When beta-lutetium pyrosilicate (under biaxial strain of -1.5% in the (100) plane) is calculated with r2SCAN, the longest Si–neighbour distance in the first coordination sphere is 1.629 Å and the ε$_⊥$ (normal to the (100) plane) is 1.247 %.
When GeSi5C2 (Pmm2) (+1.2% uniaxial strain along [100]) is calculated with r2SCAN, the longest Si–neighbour distance in the first coordination sphere is 2.291 Å and the mean transverse normal strain is -0.249 %.
We ran rev-vdW-DF2 on SiSSe (Cmmm) (pressurized to 8 GPa) and found that its longest Si–neighbour distance in the first coordination sphere is 2.270 Å and its change in cell volume is -19.90 %.
We ran r²SCAN+D3(BJ) on copper metasilicate (CuSiO$_3$) (Pmma) (+1.5% uniaxial strain parallel to [010]) (remark: not the ground state) and found that its longest Si–neighbour distance in the first coordination sphere is 1.669 Å and its mean transverse normal strain is -0.391 %.
We ran PBEsol on Si5C3 (Amm2) (at 8 GPa) and found that its longest Si–neighbour distance in the first coordination sphere is 1.949 Å and its change in cell volume is -5.544 %.
When C49 zirconium disilicide (+1.5% uniaxial strain parallel to [100]) is calculated with r2SCAN, the longest Si–neighbour distance in the first coordination sphere is 2.993 Å and the mean transverse normal strain is -0.397 %.
We ran r2SCAN on ordered Si$_{0.5}$Ge$_{0.125}$Sn$_{0.375}$ (Cmm2) and found that its longest Si–neighbour distance in the first coordination sphere is 2.589 Å.
When SiC (Imm2) (-0.8% biaxial strain in the (100) plane) is calculated with r2SCAN, the longest Si–neighbour distance in the first coordination sphere is 1.919 Å and the ε$_⊥$ (normal to the (100) plane) is 0.212 %.
We ran r2SCAN on Y$_2$Fe$_4$Si$_3$Ge (Amm2) (under biaxial strain of -2.4% in the (001) plane) and found that its longest Si–neighbour distance in the first coordination sphere is 2.231 Å and its ε$_⊥$ (normal to the (001) plane) is 2.363 %.
We ran HSE06 on MgZnSi$_2$Sb$_3$P (P1) (+1.6% uniaxial strain parallel to [001]) and found that its longest Si–neighbour distance in the first coordination sphere is 2.601 Å and its mean transverse normal strain is -0.402 %.
We ran r2SCAN on orthorhombic platinum silicide and found that its longest Si–neighbour distance in the first coordination sphere is 2.862 Å.
When ordered Sn$_{0.25}$Si$_{0.75}$ (Cmcm) (under biaxial strain of -1.5% in the (100) plane) is calculated with PBEsol, the longest Si–neighbour distance in the first coordination sphere is 2.519 Å and the ε$_⊥$ (normal to the (100) plane) is 1.247 %.
We ran r2SCAN on ordered Si$_{0.5}$Ge$_{0.5}$ (Pmma) and found that its longest Si–neighbour distance in the first coordination sphere is 2.401 Å.
When PdNi$_3$Si$_4$ (Amm2) (under biaxial strain of -2% in the (100) plane) is calculated with r2SCAN, the longest Si–neighbour distance in the first coordination sphere is 2.829 Å and the ε$_⊥$ (normal to the (100) plane) is 2.588 %.
We ran HSE06 on open-framework silicon (Si24) (Cmcm) (-1.6% uniaxial strain parallel to [010]) and found that its longest Si–neighbour distance in the first coordination sphere is 2.378 Å and its mean transverse normal strain is 0.351 %.
When Sn$_4$PbGeSi$_2$ (Cm) (under biaxial strain of +1.5% in the (001) plane) is calculated with r2SCAN, the longest Si–neighbour distance in the first coordination sphere is 2.712 Å and the ε$_⊥$ (normal to the (001) plane) is -1.212 %.
When wurtz-stannite Ag$_2$CdSiS$_4$ is calculated with HSE06, the longest Si–neighbour distance in the first coordination sphere is 2.143 Å.
When silicon dioxide (SiO$_2$) (P2$_1$) (pressurized to 4 GPa) is calculated with PBEsol, the longest Si–neighbour distance in the first coordination sphere is 1.621 Å and the change in cell volume is -15.32 %.
When orthorhombic barium disilicide (under biaxial strain of -0.8% in the (010) plane) is calculated with r2SCAN, the longest Si–neighbour distance in the first coordination sphere is 2.414 Å and the ε$_⊥$ (normal to the (010) plane) is 0.532 %.
When sinoite (disilicon dinitride oxide) (under biaxial strain of -1.5% in the (010) plane) is calculated with r2SCAN, the longest Si–neighbour distance in the first coordination sphere is 1.723 Å and the ε$_⊥$ (normal to the (010) plane) is 0.638 %.
We ran r2SCAN on FeB-type TiSi (Pnma) (-0.5% biaxial strain in the (001) plane) and found that its longest Si–neighbour distance in the first coordination sphere is 2.749 Å and its ε$_⊥$ (normal to the (001) plane) is 0.249 %.